We ran HSE06 on r²SCAN geometries on 3C-SiC:Te (F-43m, [Te] = 1.8×10²¹ cm⁻³, 3.7% of C sites) (periodic array of neutral dopants, at the undoped r2SCAN lattice, no spin-orbit coupling) (remark: not checked against measurements) and found that its mean energy of the Te p level in the valence band (above the valence band edge) is -0.24 eV, its bottom of the Te p level in the valence band (above the valence band edge) is -0.24 eV, its top of the Te p level in the valence band (above the valence band edge) is -0.24 eV, its filling of the Te p level in the valence band is 100 % and its share on Te of the Te p level in the valence band is 26 %.